According to r2SCAN, a vacancy of N next to interstitial H in beta-Si3N4 (P63/m) (charge +2, Cs symmetry, atom: the defect's H, with 2 Si as neighbours) has an Einstein wavenumber ν̃_E in the stiffest direction with the remaining atoms held fixed of 1119 cm^-1, a second-highest vibrational wavenumber from the single-atom partial Hessian (all other atoms frozen) of 1085 cm^-1 and a ν̃_E (softest axis, all other atoms fixed) of 903 cm^-1.
According to r2SCAN, C on O's site next to interstitial K in alpha-quartz SiO2 (P3221) (charge +1, C1 symmetry, atom: the defect's C, with 2 Si and 1 K as neighbours) has an Einstein wavenumber ν̃_E in the stiffest direction with the remaining atoms held fixed of 945 cm^-1, a second-highest vibrational wavenumber from the single-atom partial Hessian (all other atoms frozen) of 441 cm^-1 and a ν̃_E (softest axis, all other atoms fixed) of 384 cm^-1.